DFT results

| Formula | Space group | Case | Theory | Remark | Result |
|---|---|---|---|---|---|
| B20 PtAl | P213 | r2SCAN structure | GGA-PBEsol | - | ballistic conductance per area (across the (001) plane) 0.209 ×10¹⁵ S/m²; ballistic conductance per area (across the (110) plane) 0.203 ×10¹⁵ S/m²; ballistic conductance per area (across the (111) plane) 0.209 ×10¹⁵ S/m² |
| oxidative attack of Cl₂ on the In–As bond of the In(OH)₂(H₂O)–AsH₂ cluster model of InAs in water | - | 3 additional explicit water molecules, 1 M etchant, stepwise oxidation | LC-ωPBE-D3(BJ)/SMD//B3LYP-D4 | this method missed its lab check; the change with temperature is unreliable; the metal has fewer neighbors than in many solids, so may react far more easily than its film; the metal may hold too few waters; ωB97M-V's barriers on metals are below measured ones | log10 of the Eyring rate per bond in s⁻¹ (80 °C, 1 mol/L of etchant) 5.7 |
| gaseous Sn(iBu)Cl3 | - | - | PBE0-D3(BJ) | - | dipole moment 4.16 D; HOMO energy -8.63 eV; calculated HOMO-LUMO gap 6.70 eV; zero-point energy 329.3 kJ/mol; standard entropy at 298 K 472 J/(mol K); harmonic wavenumber of the strongest infrared band 379 cm-1 |
| model SiOCH: methylated a-SiO₂, 2.8 Si-CH₃ nm⁻², 1.4 OH nm⁻² | - | reaction O-H* + RuCpEt(CO)2 → O-RuEt(CO)2* + CpH (RuCpEt(CO)2 = dicarbonyl(cyclopentadienyl)(ethyl)ruthenium) at a full inhibitor layer of acetic acid (bound by AcOH + OH* → C2H3O2* + H2O; 0.7 per nm²), 1.45 nm² supercell | HSE06-D3(BJ)//r2SCAN+rVV10 | not checked against measurements; one patch of a glass that a learned potential made; the slab may have a lower form | transition-state energy (relative to the separated reactants) 1.21 eV; activation barrier (from the adsorbed state) 1.88 eV; shift of the transition-state energy by the inhibitor (inhibited less uninhibited surface, each at its best site) 0.69 eV; reaction energy (from the separated reactants to the adsorbed products) 0.89 eV; reaction energy (from the separated reactants to the separated products) 1.93 eV |
| gas-phase dissociation FeCpCl⁺ → FeCp⁺ + Cl | - | - | ωB97M-V//ωB97X-D3(BJ) | not checked against measurements; a ground state's spin is unsure; spin-contaminated | dissociation energy at 0 K 2.97 eV |
| H diffusion along the coincidence interface of Rh(111) with Ti-terminated TiN(111) | - | matched at 16:13 surface cells, rotated by 13.9°, TiN strained by -0.4% and -0.4% | RPBE | the same calculation in r2SCAN missed its lab check; an idealized interface | activation energy including any defect formation (along [-101]) 0.47 eV; activation energy including any defect formation (along [1-21]) 0.47 eV; activation energy in the easiest direction minus the bulk's 0.09 eV; activation energy in the easiest direction minus the bulk's, plus the segregation energy -0.19 eV |
| amorphous InGaZnO₄ with a low mass density of 4.75 g cm⁻³ | - | O atom (bonded to 1 In, 1 Ga and 1 Zn; 3.00 Å from the defect) at an O vacancy holding two H (charge +2; as one H on metal and a hydroxyl; the missing O was bonded to 1 In and 3 Zn; nearest metals Zn at 1.9 Å, In at 1.9 Å, Zn at 2.0 Å, Zn at 3.1 Å and Zn at 3.2 Å) | r²SCAN | such values missed their lab check; a learned potential made the glass | quadrupole coupling C_Q of ¹⁷O 4.44 MHz; field-gradient asymmetry η 0.71 |
| amorphous Si3N4 with 4.3 NH2 and 4.3 NH per nm² | - | reaction [C5H7O2]* + Hf(MeCp)2Me2 → Me* + [C5H7O2]Hf(MeCp)2Me (Hf(MeCp)2Me2 = dimethylbis(methylcyclopentadienyl)hafnium) at a full inhibitor layer of acetylacetone (enol) (bound by Hacac + NH2* → C5H7O2* + NH3; 3.4 per nm²), less one molecule per cell,, 1.16 nm² cell, gas at 10 Pa | transition-state theory on rev-vdW-DF2//r2SCAN+rVV10 | not checked against measurements; from a constrained structure, not a true saddle; its edge-sharing tetrahedra may be unusually reactive; one patch of a glass that a learned potential made; the final products' energy is unknown; the slab has a lower form; with estimated vibrations | log10 of the net rate per site in s⁻¹, ignoring competing reactions (150 °C) -43.3; log10 of the net rate per site in s⁻¹, ignoring competing reactions (250 °C) -35.7; log10 of the net rate per site in s⁻¹, ignoring competing reactions (350 °C) -30.5 |
| amorphous HfO₂/amorphous In₃GaZn₂O₈ heterostructure | - | In atom (bonded to 5 O at 2.08 to 2.20 Å; 2.2 Å from the defect's centre; 2.4 Å into the amorphous In3GaZn2O8 from the interface) at an O vacancy (charge 0; 1.6 Å into the amorphous In3GaZn2O8 from the interface) in a stack | HSE06 ΔSCF | atoms' shifts narrowly missed their lab check; one small model of the interface | core-level In 3d binding-energy shift (relative to the mean line inside the amorphous In3GaZn2O8 without the defect) -0.40 eV |
| cyclo-CH₂CH₂CH₂CH₂CH₂CH₂CH₂CH₂_ads at the Ir(211) surface | - | - | rev-vdW-DF2 | this method missed its lab check | adsorption energy (negative if bound) -0.99 eV; formation energy (against CH4(g) and H2(g)) 4.48 eV |
| added oxygen atom in amorphous Ti₃₇Al₂₇C₃₆ | - | in one cell, at the most stable site, with nearby atoms Al 1.78, Al 1.79, Ti 1.99 Å away, without zero-point energy | PBEsol on rescaled r2SCAN geometries | not checked against measurements; a learned potential made the glass | solution energy at the most stable site (per atom, from triplet O2 gas) -4.13 eV |
| 4-atom iridium nucleus on the clean α-MoO₃(010) surface | - | unreacted with the surface | GGA-PBEsol | the same calculation in r2SCAN+rVV10 missed its lab check; an atom lies within the surface; rests on an intact structure that is metastable against reacting with the surface | energy of the heaped or upright form less the flat-lying form 0.27 eV |
| Cl-covered Si(001)-2×1 with rebonded SB steps | - | reaction SiH3(g) + Cl* → SiH3Cl(g) (abstraction by a radical) at a surface Si atom that is rebonded to a step, 4.73 nm² cell | transition-state theory on rev-vdW-DF2//r2SCAN+rVV10 | r2SCAN+rVV10 missed its lab check on barriers; a barrierless path may exist | log10 of the rate of crossing the barrier in s⁻¹ (from the gas at 1 Torr, per free site, 1000 °C) 4.7 |
| reaction Mo(N(CH3)2)4(g) + 2/3 Si3H8(g) → MoSi2(s) + 4 CH3NCH2(g) + 14/3 H2(g) | - | - | optB88-vdW//rev-vdW-DF2 | this method missed its lab check, putting depositions too far uphill | electronic reaction energy 1.86 eV; reaction free energy with each gas at 1 bar (200 °C) -3.25 eV; reaction free energy with each gas at 1 bar (300 °C) -4.15 eV; reaction free energy with each gas at 1 bar (400 °C) -5.05 eV |
| tungsten disilicide (WSi₂) | #139 | O atoms dispersed at random in the lattice interstices, 3.2 defects per 100 lattice sites | GGA-PBEsol | - | shortest distance from O to the nearest O 2.27 Å; shortest distance from O to the nearest W 2.04 Å; shortest distance from O to the nearest Si 1.68 Å; shortest distance from W to the nearest W 2.89 Å; shortest distance from W to the nearest Si 2.44 Å; shortest distance from Si to the nearest Si 2.41 Å |
| isolated system of one neutral argon atom and one neutral rhodium atom | - | state: lowest found, energy reference: free atoms | scalar-relativistic Hartree-Fock | not checked against measurements | interaction energy (1.2 Å apart) 51.27 eV; interaction energy (1.3 Å apart) 35.02 eV; interaction energy (1.4 Å apart) 24.20 eV; interaction energy (1.5 Å apart) 16.85 eV; interaction energy (1.6 Å apart) 11.66 eV; interaction energy (1.8 Å apart) 5.770 eV |
| LaF₃(0001) | - | reaction La(NH3)2* + 3 F* → La vacancy + LaF3(NH3)2(g) at a top La atom (originally bonded to 9 F), 1.33 nm² surface cell | RPBE//r2SCAN+rVV10 | not checked against measurements; a state may be metastable | desorption energy of the etch product 1.68 eV |
| SiH4 adsorbed on bare cubic TaN(100), distorted | - | coverage 0.65 per nm², intact | r2SCAN+rVV10 | this method missed its lab check; distant slab atoms move, so it may depend on the cell's size; the thin slab distorts; the surface is metastable, as it has a lower form; at best metastable, as a reacted form is lower in r2SCAN+rVV10 | adsorption energy (negative if bound) -1.23 eV |
| clean RuAl(110) | - | surface Ru atom (bonded to 6 Al and 4 Ru, and to Cl of the adsorbate; level with the adsorbate-free surface's top heavy atom; one of 3 alike) beside reacted MoOCl4 (split into Cl3MoO (on Al and Ru) and Cl (on Al and Ru)), adsorbate coverage of 1.00 per nm² | r2SCAN on r2SCAN+rVV10 geometries | other products may be lower | Bader charge of Ru (ground state) -1.55 e; Bader charge of Ru (with the core hole, counting its charge) -1.42 e; range of the initial-state Ru 3d5/2 shifts over the like atoms (highest less lowest) 0.07 eV |
| amorphous indium zinc oxide with an atomic In:Zn ratio of 1:5 | - | O atom (bonded to 1 In and 3 Zn; 2.81 Å from the defect) (the higher in coupling of 2 such) at an O vacancy holding one H (charge -1; as H on metal; the missing O was bonded to 1 In and 3 Zn; nearest metals Zn at 1.8 Å, Zn at 2.2 Å, In at 2.3 Å, Zn at 2.5 Å and Zn at 3.1 Å) | r²SCAN | such values missed their lab check; a learned potential made the glass; it may ionize in a larger cell; metals trap two of the electrons, and in HSE06 such forms are almost never as stable as charge +1 | quadrupole coupling C_Q of ¹⁷O -1.50 MHz; field-gradient asymmetry η 0.56 |
| dissociation step *CH₃C(C)CC(CH)CH₃ → *CH₃C(C)CH + *CH₃CC on the (101̄1) facet of Ru | - | - | r2SCAN+rVV10//rev-vdW-DF2 | not checked against measurements | reaction energy (each species adsorbed separately) -0.58 eV |
| gaseous methanesulfonic acid (MeSO3H) | - | S atom (bonded to 3 O and C), single molecule in vacuum | PBEsol ΔSCF on r2SCAN+rVV10 geometries | - | core-level S 2p3/2 binding energy (from the vacuum level, calibrated to one measured line) 174.55 eV; core-level S 2p3/2 binding-energy shift (relative to S bonded to 2 H in gaseous H2S) 4.35 eV |
| reaction Rh(Me-amd)(CO)2(g) + [Al(CH3)2Cl]2(g) + 2 H2(g) → RhAl(s) + Al(Me-amd)Cl2(g) + 2 CO(g) + 4 CH4(g) | - | Me-amd: N,N'-dimethylacetamidinate | r2SCAN+rVV10//rev-vdW-DF2 | this method missed its lab check, putting depositions too far uphill | electronic reaction energy -4.17 eV; reaction free energy with each gas at 1 bar (200 °C) -5.70 eV; reaction free energy with each gas at 1 bar (300 °C) -6.06 eV; reaction free energy with each gas at 1 bar (400 °C) -6.40 eV |
| amorphous indium zinc oxide with an atomic In:Zn ratio of 1:3 | - | O atom (of a hydroxyl; neighbours Zn at 2.07 Å (which has 4 O), Zn at 2.13 Å (4 O), Zn at 2.24 Å (4 O); H at 0.988 Å; 0.99 Å from the defect) at interstitial H (charge -1; as a hydroxyl; nearest metals Zn at 2.2 Å, Zn at 2.4 Å, Zn at 2.4 Å, Zn at 2.4 Å and Zn at 2.4 Å) | r2SCAN ΔSCF | a learned potential made the glass; it may ionize in a larger cell; metals trap two of the electrons, and in HSE06 such forms are almost never as stable as charge +1; without the cell's charged background, about 0.2 eV higher per unit of positive charge | core-level O 1s binding-energy shift (relative to its element's mean in the defect-free film) 1.00 eV |
| elementary step CH₂CC* → CHCC* + H* on the Si-terminated (011) surface of IrSi (axes b < a < c) | - | - | rev-vdW-DF2 | not checked against measurements | reaction energy (each species adsorbed separately) 0.43 eV |
| the reaction MoO(C2H4)Cl2* → MoOCl2* + C2H4* on Mo(110) | - | - | rev-vdW-DF2 | this method missed its lab check; further bonds break past the saddle | activation barrier from the adsorbed reactant 0.64 eV |
| amorphous Al2O3 with 7.2 OH per nm² | - | surface Al atom (bonded to 4 O, and to Si of the adsorbate; 1.4 Å below the adsorbate-free surface's top heavy atom) beside reacted SiH2 (turned into H3OSi (with OH from the slab, on Al)), coverage 0.90 per nm² | HSE06 ΔSCF on r2SCAN+rVV10 geometries | its lab check passed, but had no case like this; one small patch, and a learned potential made the glass; the surface is metastable, as it has a lower form; other products may be lower | core-level Al 2p3/2 binding-energy shift (relative to the substrate's own line) 0.06 eV |
| one Fe atom on a free-standing 1H-MoTe₂ sheet with an O impurity on one Te site of the upper surface | - | initial adsorption site, atom arriving from below | r2SCAN+rVV10 | this method missed its lab check | height above the sheet's mid-plane -2.73 Å |
| reaction TiCl* → Ti* + Cl* on Si/Ti-terminated C54-TiSi2(131) (axes a < b < c) | - | - | RPBE//rev-vdW-DF2 | - | activation barrier from the adsorbed reactant 0.87 eV |
| reaction AsOI₂(g) + e⁻ → AsI₂(g) + O⁻(g) | - | - | ωB97M-V//ωB97X-D3(BJ) | not checked against measurements | thermochemical threshold energy at 0 K 1.88 eV |
| an adlayer of Cp on Rh(111) | - | 1.01 nm² cell | rev-vdW-DF2 | - | work function (4.0 per nm²) 3.58 eV; mean Bader charge per adsorbate (4.0 per nm²) -0.31 e |
| wurtzite gallium(III) nitride | #186 | Au interstitial, spin magnetic moments of 0 and 1 μB in charge states +1 and 0, respectively, metastable in charge state +1 | HISS | such barriers missed their lab check, and real ones can be far lower | classical capture barrier from the configuration-coordinate curves (electron capture at charge +1) 0.08 eV |